First-principles data

At the HSE03 level, a (110) film of PbZrF6 (about 9 Å thick, with Cl for the outermost F) shows a computed bandgap of 5.2 eV.

According to DFT (r2SCAN), the (100) surface of Mg5Se4Te (I-4m2) (8.6 Å film) has a conduction band minimum below the vacuum level of 3.1 eV.

According to DFT (PBEsol), Y3CuZnAg (I4/mmm) has a speed of sound (shear waves, polycrystal) of 2.274 km s⁻¹ and an elastic Debye temperature θD of 271.4 K.

According to r²SCAN+rVV10, a neutral vacancy on the F sublattice (VF) in cubic potassium copper fluoride (Pm-3m) (40-atom cell, chemical potentials of the pure elements) has a defect formation energy of 3.4 eV.

At the r²SCAN+rVV10 level, monoclinic Ta2TiVFe2 (C2/m) shows a density of states within about 0.4 eV of the Fermi energy of 0.938 states/eV per atom and a mixing energy relative to TaVFe and TaTiFe in the Imma structure of 39.62 meV atom⁻¹.

According to DFT (PBEsol), a (101)-oriented tetragonal Rb2PoCl6 surface (I4/m) (d_slab = 6.0 Å) has a conduction band minimum below the vacuum level of 3.4 eV.

At the DFT (PBEsol) level, rhombohedral VTi3C3N (R3m) shows a density of states within about 0.4 eV of the Fermi energy of 0.333 states/eV per atom.

At the DFT (PBEsol) level, a (111)-oriented cubic Hf6Zr2N surface (Fm-3m) (d_slab = 20.6 Å) shows a work function φ of 4.5 eV.

According to DFT (r2SCAN), Cd on the Zn site (CdZn) in orthorhombic Cs2ZnSi (Cmcm) (1 out of 8) has a cell parameter a of 11.63 Å, a cell parameter along the b axis of 7.935 Å, a lattice constant c of 6.672 Å, an avg. dopant–NN distance (2 neighbors) of 2.516 Å and a ΔV/V (per-atom volumes) of 0.998 %.

At the HISS level, tetragonal HfTa2N (P4/nmm) shows a density of states within about 0.4 eV of the Fermi energy of 0.420 states/eV per atom.

At the SCAN+rVV10 level, Ti8Al4C3N (P2/m) shows a density of states within about 0.4 eV of the Fermi energy of 0.378 states/eV per atom.

According to hybrid DFT (HSE06), tetragonal praseodymium oxytelluride (I4/mmm) has a net magnetic moment μ of 0.8 μB/atom.

According to DFT (r2SCAN), a neutral In vacancy in ScTi2InC (P4/mmm) (30-atom cell, from the pure elements) has a defect formation energy of 4.1 eV.

At the DFT (PBEsol) level, tetragonal HfZr2In (P4/mmm) shows a density of states within about 0.4 eV of the Fermi energy of 0.878 states/eV per atom.

At the hybrid DFT (HSE06) level, hexagonal DyCuSn (P6_3mc) shows a net magnetic moment μ of 1.7 μB/atom.

According to WC, a neutral vacancy on the O sublattice (VO) (site 10 of 10) in triclinic TaNb3O10 (P1) (28-atom cell, chemical potentials of the pure elements) (remark: doubtful: it includes the strain energy of another functional's geometry) has a defect formation energy of 5.5 eV.